First-principles data

DFT-r2SCAN run on interstitial H at the coincidence interface of RhAl(110) with O-terminated α-quartz SiO2(0001), one solute atom per 1.25 nm², matched at 10:6 surface cells, rotated by 0°, SiO2 strained by 0.9% and -1.1% (remark: not checked against measurements; an idealized interface, with no sites tried inside the SiO2; the partner has distorted; the conductor would break within itself first; the fracture surfaces are metastable; the bare oxygen-rich face may have a lower form) finished: E_seg,FS (interstitial site in bulk RhAl, solute on the RhAl fracture surface, negative if favourable) = -2.18 eV